{"formula": "RuAl7", "sg": "Cmmm", "xc": "r2SCAN+D3(BJ)+SOC", "volume per atom [Å3/atom]": 14.8}